Crystal	Symmetry	Case	Functional	Result
ScGaAlN3	Imm2	+1.5% uniaxial strain along [010]	r2SCAN meta-GGA	E(ε) − E(0) 1.666 meV atom⁻¹; uniaxial tensile stress (negative in compression) 3.725 GPa
Cs2TeS2	Cmc2_1	-	DFT (PBEsol)	m_e* 0.55 mₑ